Computed values

| Crystal | Symmetry | System | Functional | Remark | ΔEf [eV] |
|---|---|---|---|---|---|
| LaBN2 | P-1 | neutral B vacancy, B-rich | r2SCAN | - | 5.83 |
| CaGaN (calcium gallium nitride) | P4/nmm | neutral N vacancy defect, N-rich regime | r2SCAN+rVV10 | - | 1.55 |
| Li₂Ag₈Pb₅Mg₅S₂₀ | I4̄ | neutral Ag vacancy defect, Ag-rich regime | r2SCAN+rVV10 | - | 1.33 |
| ordered Cd₀.₅Zn₀.₅Te | P4̄m2 | neutral Zn vacancy defect, Zn-rich regime | r2SCAN+rVV10 | - | 2.54 |
| Nb₇Ru₆B₈ (niobium ruthenium boride) | Pm | neutral Nb vacancy defect, Nb-rich regime | r2SCAN | - | 3.06 |
| CaMg2B30C6N24 | P-3 | neutral N vacancy, N-rich | r2SCAN | - | 7.35 |
| UZr₂C₃ (uranium zirconium carbide) | Fddd | neutral C vacancy defect, C-rich regime | r2SCAN | - | 1.92 |
| TiVC2 | R-3m | neutral V vacancy, V-rich | r2SCAN | sensitive to the supercell | 5.12 |
| Li2Sc2W3TeO16 | P2 | neutral O vacancy, O-rich | r2SCAN | - | 2.24 |
| BaBe4SnO7 | P63mc | neutral O vacancy, O-rich | r2SCAN+rVV10 | - | 5.85 |
| PaIrSn | F-43m | neutral Ir vacancy, Ir-rich | r2SCAN | - | 2.51 |
| ErZnIn | P63mc | neutral Zn vacancy, Zn-rich | r2SCAN | - | 1.88 |